DFT results

C$_{4}$Sc$_{2}$TiV [Pmmn] | r2SCAN | volume per atom: 10.9 A^3/atom